DFT results

When the reaction N2H4* → NH2NH* + H* on Rh(211) precovered with 1.7 acac per nm² (1.78 nm² cell, acac: acetylacetonate) is calculated with rev-vdW-DF2, the N–H distance in the transition state, breaking bond is 1.58 Å, the abs(ν_imag) at the TS, rigid slab is 878 1/cm, the total net Bader charge of the adsorbed species in the TS geometry is 0.00 e and the ΔE_ZPE‡ for the forward reaction is -0.26 eV. We ran rev-vdW-DF2 on the elementary step Hf(NH2)Br4* → Hf(NH)Br4* + H* at the Hf/N-terminated (100) surface of HfN and found that its N–H distance in the transition state, breaking bond is 1.43 Å, its abs(ν_imag) at the TS, rigid slab is 1392 1/cm, its total net Bader charge of the adsorbed species in the TS geometry is -1.06 e and its ΔE_ZPE‡ for the forward reaction is -0.15 eV.